AlB2-type NbB2 (space group P6/mmm), Br substituting for B, 12.5% Br | SCAN+rVV10 | density of states within about 0.4 eV of the Fermi level: 0.385 states/eV per atom
Mo2Nb3 (space group I4/mmm, tetragonal), point defect Ti(Mo), 1-in-10 replacement | HSE06 | density of states within about 0.4 eV of the Fermi level: 0.743 states/eV per atom
NbMoSn2S8 (space group Pmm2), Ti substituting for Sn (site 2 of 2), 1 in 4 | rVV10 | density of states within about 0.4 eV of the Fermi level: 0.539 states/eV per atom
WV3Ta2 (space group R-3m, rhombohedral) | rev-vdW-DF2 | density of states within about 0.4 eV of the Fermi level: 0.759 states/eV per atom